protonolysis reaction Rh(CH2CHCH2)(CO)2(g) + HCl(g) → RhCl(CO)2(g) + CH3CHCH2(g) / transition-state theory with Eckart tunneling on ωB97M-V//ωB97X-D3(BJ) (remark: this method missed its lab check on rates; a lower saddle may exist) / log10 of the reaction probability per collision (100 °C, high-pressure limit) -14.0 / log10 of the reaction probability per collision (200 °C, high-pressure limit) -12.0 / log10 of the reaction probability per collision (300 °C, high-pressure limit) -10.6 / log10 of the reaction probability per collision (400 °C, high-pressure limit) -9.6
adsorbed Pd monomer on Ru(0001) with a complete H adlayer occupying the threefold fcc sites, including reactions with the surface / DFT (PBEsol) (remark: the same calculation in r2SCAN+rVV10 missed its lab check; it reacts with the surface, and a lower structure may well be missing) / binding energy against the free atom (positive if bound) 3.45 eV
InGaZnO4 quenched into the amorphous state at 270 K ps⁻¹, O atom (bonded to 2 In and 2 Zn; 3.25 Å from the defect) at interstitial H (charge -1; as H on metal; nearest metals Ga at 1.6 Å, Ga at 2.0 Å, In at 2.6 Å, Zn at 3.5 Å and Zn at 3.5 Å) / r2SCAN meta-GGA (remark: such values missed their lab check; a learned potential made the glass; usually not the lowest form at this charge; the sign means little, as η is near 1) / quadrupole coupling C_Q of ¹⁷O -3.31 MHz / field-gradient asymmetry η 0.93
180° domain wall on (010) in polar orthorhombic (Pca21) ZrO2, ε_biax = -1% in the plane ⊥ polar axis, tetragonal pattern kept, polar layers shifted by ½ cell / HSE06 on r2SCAN+rVV10 geometries (remark: not checked against measurements) / computed band gap (of a single domain, on the supercell's k-mesh) 5.5 eV / computed band gap (with the walls, on the supercell's k-mesh) 5.5 eV / valence band edge relative to a single domain's 0.06 eV / conduction band edge relative to a single domain's 0.02 eV
unfunctionalized TiN(100), ordered monolayer of the thiol C18H38S (R-SH → RS* + ½ H2, R = octadecyl), 3.74 × 10¹⁴ molecules/cm², 1 per cell / BEEF-vdW on rev-vdW-DF2 geometries (remark: not checked against measurements) / reaction energy per molecule (from the uncoated surface and the gas, negative if favourable) -2.10 eV / work function of the uncoated surface 3.15 eV
CuAl2 (space group I4/mcm), one Cl atom captured by the Cu monovacancy, Cl surrounded by 4 Al and 2 Cu, one Al transferred from the Al to the Cu sublattice, including the cost of creating the vacancy, Cl from HCl decomposition with H2 evolution, removed Cu relative to the pure element / r2SCAN meta-GGA (remark: not checked against measurements) / solution energy (without zero-point energy) 2.61 eV / solution energy (with zero-point energy) 2.60 eV
otherwise H-covered Si(001)-2×1, reaction SiCl3* + H* → SiCl2* + HCl(g) (elimination from an adsorbed fragment; the group's Cl leaves with the other site's H, and its Si atom bonds to that site) at neighbouring atoms of two dimers in one row (Ge-SiCl3 and Ge-H), 2.36 nm² cell / r2SCAN+rVV10 (remark: not checked against measurements) / reaction energy (to the separated products) 1.90 eV / reaction energy (to the adsorbed products, before desorption) 1.70 eV / desorption energy of the gaseous product 0.20 eV
the reaction CH3OH* → CH3* + OH* on Ni-terminated δ-Ni2Si(100) (axes b < a < c) / rev-vdW-DF2 (remark: not checked against measurements) / reaction energy (each species adsorbed separately) -0.72 eV
Al7BN8 (space group Cm), Zr on the B site, ordered phase of the alloy / HSE06 hybrid DFT (remark: a charge may not be stable; the carriers may be the host's own; this method missed its lab check) / lowest stable charge -2 e
Al-doped Σ11 (332)[1-10] symmetric tilt grain boundary in bcc Mo, solute at the most compressed Mo site of the GB, 1 atom per 0.93 nm² / r2SCAN meta-GGA (remark: this method missed its lab check) / segregation energy from a substitutional site in bulk Mo (negative if bound) 0.31 eV
gas-phase abstraction Ru(EtCp)(dmpd) + H → Ru(CH3C(CH2)CHC(CH2)CH2)(EtCp) + H2, dmpd: 2,4-dimethylpentadienyl / PW6B95-D3(BJ)//ωB97X-D3(BJ) (remark: the same calculation in ωB97M-V missed its lab check on transition metals' reaction enthalpies) / reaction enthalpy at 298 K -32.1 kJ/mol
a-Al2O3, reaction Al-O + NH3 → Al-NH2 + H-O of one molecule with one Al-O bond, product side, one reacting bond of 1.88 Å picked for a low-energy TS, attacked Al centre bearing 5 O, departing O bearing 3 Al at 94° and 131° to the reacting bond / r2SCAN+rVV10 (remark: a learned potential made the glass; other bonds change too; the attacked bond doesn't fully break) / distance from the attacked Al to the leaving O 2.36 Å / distance from the attacked Al to the molecule's N 1.99 Å / distance from the molecule's N to the transferred H 2.49 Å / distance from the leaving O to the transferred H 0.98 Å